| Compound | Space group | Functional | Volume per atom [Å^3/atom] |
|---|---|---|---|
| AuBiW2O8 | P-1, triclinic | HSEsol | 13.6 |
| KTlH2F4 | I422, tetragonal | HSE06 hybrid DFT | 15.2 |
| Y6C2NO3 | C2/m | SevenNet-0 (machine-learned potential) | 15.1 |
| ScInGa2N4 | C2/m, monoclinic | PET-OMat-S (machine-learned potential) | 11.0 |